Simulation summary

* N6TiV2W3 in Imm2, -3% uniaxial deformation along [001]: DFT (r2SCAN) maximum first-shell bond length around tungsten 2.143 Å, average Poisson strain 0.630 %
* ordered W0.25Mo0.75S2 in Pmm2, biaxial ε∥ = -1%, (010) plane: r²SCAN+D3(BJ) maximum first-shell bond length around tungsten 2.397 Å, εzz (z normal to the (010) plane) 0.393 %
* ordered W0.25Mo0.75Te2 in Imm2, +1% uniaxial deformation along [100]: rev-vdW-DF2 maximum first-shell bond length around tungsten 2.741 Å, average Poisson strain -0.215 %
* W4SeS7 in Cm, -1.2% biaxial strain in the (100) plane: PBE+D3(BJ) maximum first-shell bond length around tungsten 2.523 Å, εzz (z normal to the (100) plane) 0.422 %
* SnWO5 in Pmc21, +0.8% biaxial strain in the (100) plane: DFT-PBE maximum first-shell bond length around tungsten 1.888 Å, εzz (z normal to the (100) plane) 0.012 %
* WMo2N3 in C2/m, -1.2% uniaxial strain along [001]: DFT-PBEsol maximum first-shell bond length around tungsten 2.154 Å, average Poisson strain 0.346 %
* MoW2 in Fmmm, +3% uniaxial deformation along [100]: DFT-PBE maximum first-shell bond length around tungsten 2.768 Å, average Poisson strain -0.829 %
* Ge3Si7VW4 in Cm, biaxial ε∥ = -2.4%, (100) plane: DFT-PBEsol maximum first-shell bond length around tungsten 2.799 Å, εzz (z normal to the (100) plane) 0.921 %